When In2MgCu2S5 (Cm) is calculated with r²SCAN+rVV10, the maximum M2 (longitudinal acoustic mode) is 25.40 10⁻¹⁵ s³/kg, the highest value of the Brillouin figure n⁷p²/(ρv) is 721.3 10⁻⁹ m² s/kg, the pressure derivative of the average refractive index (dn/dP) is -13.69 10⁻³ per GPa and the maximum stress-optic coefficient is 32.14 per TPa. When Ca2YW2O12As (I41/a) is calculated with r²SCAN+rVV10, the maximum M2 (longitudinal acoustic mode) is 1.54 10⁻¹⁵ s³/kg, the highest value of the Brillouin figure n⁷p²/(ρv) is 70.0 10⁻⁹ m² s/kg, the pressure derivative of the average refractive index (dn/dP) is 4.15 10⁻³ per GPa and the maximum stress-optic coefficient is 2.68 per TPa. When TaSbO5 (Cc) is calculated with r²SCAN+rVV10, the maximum M2 (longitudinal acoustic mode) is 2.30 10⁻¹⁵ s³/kg, the highest value of the Brillouin figure n⁷p²/(ρv) is 40.0 10⁻⁹ m² s/kg, the pressure derivative of the average refractive index (dn/dP) is 0.10 10⁻³ per GPa and the maximum stress-optic coefficient is 8.43 per TPa. When Th3N4 (R-3m) is calculated with r²SCAN+rVV10, the maximum M2 (longitudinal acoustic mode) is 11.21 10⁻¹⁵ s³/kg, the highest value of the Brillouin figure n⁷p²/(ρv) is 175 10⁻⁹ m² s/kg, the pressure derivative of the average refractive index (dn/dP) is 3.85 10⁻³ per GPa and the maximum stress-optic coefficient is 11.34 per TPa. We ran r²SCAN+rVV10 on wurtz-stannite MgCu2SiSe4 and found that its maximum M2 (longitudinal acoustic mode) is 6.85 10⁻¹⁵ s³/kg, its highest value of the Brillouin figure n⁷p²/(ρv) is 138.7 10⁻⁹ m² s/kg, its pressure derivative of the average refractive index (dn/dP) is -0.32 10⁻³ per GPa and its maximum stress-optic coefficient is 26.7 per TPa.